First-principles data

1. a Σ13(134) grain boundary in Mo: r2SCAN grain boundary excess energy 1.953 J/m^2, volume expansion per unit boundary area 0.276 Å, GB resistance-area product (RA) 0.755 fΩ m²
2. (310) symmetrical tilt boundary (Σ = 5) in copper: PET-MAD (a learned potential, grain ang: 22, relaxed ang: 14) grain boundary excess energy 0.947 J/m^2, volume expansion per unit boundary area 0.290 Å
3. a (21-30) grain boundary in Ru: r2SCAN (VASP, on a learned potential's structure, cutoff ev: 450, mesh ang: 45, semicore: True) grain boundary excess energy 1.942 J/m^2